First-principles data

LDA gives a (110) slab of B2 ScCo (10.9 Å film) (remark: doubtful) a WF of 4.25 eV.
PBEsol predicts that a (110) film of La3Zn2Al (about 13 Å thick, with Ga for the outermost Al) has a WF of 3.06 eV.
PBEsol predicts that a (100) slab of Y<sub>5</sub>PtS<sub>4</sub> (I4/mmm, #139) (5.9 Å film) has a WF of 2.97 eV.
PBEsol predicts that a (110) slab of CaSc<sub>4</sub>Ni<sub>5</sub> (P4/mmm, #123) (4.5 Å film) has a WF of 3.06 eV.
HSE12s predicts that a (10-11) slab of Ni<sub>6</sub>Zn<sub>8</sub>Ga (R-3, #148) (11.1 Å film) has a WF of 4.18 eV.
HISS gives a (010) slab of Sr<sub>2</sub>ScZrO<sub>6</sub> (P2<sub>1</sub>/c, #14) (5.8 Å film) a WF of 6.87 eV.
PBEsol gives a (10-10) slab of ScPd<sub>4</sub>Ga<sub>2</sub>Al (R-3m, #166) (5.1 Å film) a WF of 4.24 eV.
LDA gives a neutral F vacancy in a sheet of Ti2CF2 (45-atom cell) (remark: doubtful) a WF of 4.80 eV.
TM predicts that a (0001) film of Co3Pd (about 8 Å thick) has a WF of 5.00 eV.
r2SCAN gives a (110) slab of Ta<sub>6</sub>Ru<sub>5</sub>Rh (C2/m, #12) (8.1 Å film) a WF of 4.22 eV.
HSE06 gives a (100) film of SrPdAuAs2 (about 9 Å thick (on the ordered crystal's own axes), with Cd for the outermost Au) (remark: doubtful) a WF of 3.78 eV.
r2SCAN gives a (001) slab of PdBiAs (P2<sub>1</sub>3, #198) (6.3 Å film) a WF of 4.40 eV.